clean Co(0001) surface versus an a-SiO2 surface with 4.1 OH groups per nm², initial uptake of tricarbonyl(trimethylenemethane)ruthenium after the inhibitor ethanol (100 Pa; a layer with a one-molecule gap in each cell wherever it stays), precursor supplied at 10 Pa by transition-state theory on rev-vdW-DF2//r2SCAN+rVV10 (no better than guessing on published processes) (remark: this method missed its lab check on sticking probabilities; first steps on ideal surfaces, not a film's selectivity; one patch of a glass that a learned potential made; the limits are for a further step that takes 1 s or no time; the reference surface relaxed to a lower form; the slab has a lower form; this approach missed its lab check on selectivity; uptake on Co(0001) is rough) → lower limit of log10 of the uptake rate on Co(0001) over that on SiO2 (250 °C) -3.9, lower limit of log10 of the uptake rate on Co(0001) over that on SiO2 (350 °C) -3.3, upper limit of log10 of the uptake rate on Co(0001) over that on SiO2 (250 °C) -1.6, upper limit of log10 of the uptake rate on Co(0001) over that on SiO2 (350 °C) 0.7